DFT results

With r²SCAN+rVV10, we obtain for Mn3FeB2C2 (No. 6) (remark: doubtful: the cell and its end members may not have kept one structure) an energy of mixing from Mn3FeB4 and Mn3FeC4 in the Pm structure of 40.83 meV/atom.

Calculations on Mn3FeB3C (No. 6) with MACE-MPA-0 (machine-learned potential) (remark: doubtful: the cell and its end members may not have kept one structure) yield an energy of mixing from Mn3FeB4 and Mn3FeC4 in the Pm structure of 10.72 meV/atom.